Simulation summary

Q: What does r2SCAN meta-GGA give for Li4AlRh3O8 (R-3m)?
A: The conduction-band effective mass parallel to the ab plane is 0.96 m0 and the m_e*[001] is 2.4 m0.